SevenNet-0+D3(BJ) (machine-learned potential) run on magnesium orthosilicate in Fd-3m, no. 227 finished: E_form = -2.90 eV atom⁻¹; vs observed: formation enthalpy -3.1492 eV/atom (ringwoodite, 298 K)
PET-OMAD-S (machine-learned potential) run on In2Ga2S3Se3 in C2, no. 5 finished: min. optical phonon freq. at Γ (imag. as negative) = 46.39 cm^-1
r²SCAN run on VRuCoNi in Pmmm, Ag substituting for Ru, 25% Ag (remark: doubtful) finished: mean density of states in a window of roughly ±0.4 eV centred on EF = 0.637 states/eV per atom, spin polarization around the Fermi energy = -50.13 %, total spin moment ms of the cell = 4.115 μ_B, largest atomic spin magnetic moment = 1.619 μ_B
r²SCAN run on BaFeAl3 in Pm-3m, no. 221, neutral C in an interstitial position, supercell of 35 atoms finished: mean density of states in a window of roughly ±0.4 eV centred on EF = 0.333 states/eV per atom
WC run on Ba3Au3In6Si2Ge in Fmm2, no. 42 finished: mean density of states in a window of roughly ±0.4 eV centred on EF = 0.360 states/eV per atom
r²SCAN run on MgZr6Bi2 in P31m, no. 157, neutral Mg on the Zr site (12-fold site), 27-atom cell, μi = μi(pure element) finished: energy of formation = 0.36 eV
GGA-PBEsol run on Mg4IrPdIn2 in P-6m2, no. 187 finished: cell volume per atom = 19.3 Å3/atom
HISS run on Nb8Ni in I4/mmm, (100) surface, 19.1 Å film finished: workfunction = 3.58 eV